{"formula": "a-In-Zn-O (cation ratio In:Zn = 5:1)", "case": "In atom (bonded to 5 O and 1 H; to 5 O without the defect; 2.27 Å from the defect) at interstitial H (charge -1; as H on metal; nearest metals In at 1.8 Å, In at 2.3 Å, In at 2.5 Å, In at 3.1 Å and In at 3.1 Å)", "xc": "r2SCAN meta-GGA", "remark": "not checked against measurements; a learned potential made the glass; usually not the lowest form at this charge; includes a lasting rearrangement of the glass; without the cell's charged background, about 0.2 eV higher per unit of positive charge; with the core hole its sign may differ", "ΔEB(In 1s, initial state) with respect to the pristine-film In average [eV]": 0.24, "initial-state In 1s core-level shift (CLS) from the same atom's binding energy in the pristine structure [eV]": 0.03}
{"formula": "a-In-Ga-O (cation ratio In:Ga = 1:1)", "case": "In atom (bonded to 5 O; 3.60 Å from the defect) at two interstitial H from a split H2 (charge 0; as one H on metal and a hydroxyl; the metals nearest to either H are In at 1.8 Å, Ga at 2.3 Å, In at 2.7 Å, In at 2.7 Å and In at 2.8 Å)", "xc": "r2SCAN meta-GGA", "remark": "not checked against measurements; a learned potential made the glass; with the core hole its sign may differ", "ΔEB(In 1s, initial state) with respect to the pristine-film In average [eV]": 0.37, "initial-state In 1s core-level shift (CLS) from the same atom's binding energy in the pristine structure [eV]": -0.04}
{"formula": "amorphous In-Ga oxide (In:Ga = 3:1)", "case": "In atom (bonded to 5 O; to 6 O without the defect; 2.57 Å from the defect) at an O vacancy holding one H (charge +1; as H on metal; the missing O was bonded to 4 In; nearest metals In at 2.0 Å, In at 2.2 Å, In at 2.4 Å, In at 2.6 Å and In at 3.3 Å)", "xc": "r2SCAN meta-GGA", "remark": "not checked against measurements; a learned potential made the glass; without the cell's charged background, about 0.2 eV higher per unit of positive charge; with the core hole its sign may differ", "ΔEB(In 1s, initial state) with respect to the pristine-film In average [eV]": 0.29, "initial-state In 1s core-level shift (CLS) from the same atom's binding energy in the pristine structure [eV]": 0.42}
{"formula": "a-In-Zn-O (cation ratio In:Zn = 2:1)", "case": "In atom (bonded to 6 O; 3.57 Å from the defect) at an O vacancy (charge +2; the missing O was bonded to 2 In and 1 Zn; nearest metals Zn at 1.5 Å, In at 2.1 Å, Zn at 2.7 Å, In at 2.9 Å and Zn at 3.1 Å)", "xc": "r2SCAN meta-GGA", "remark": "not checked against measurements; a learned potential made the glass; without the cell's charged background, about 0.2 eV higher per unit of positive charge; with the core hole its sign may differ", "ΔEB(In 1s, initial state) with respect to the pristine-film In average [eV]": -0.41, "initial-state In 1s core-level shift (CLS) from the same atom's binding energy in the pristine structure [eV]": -0.26}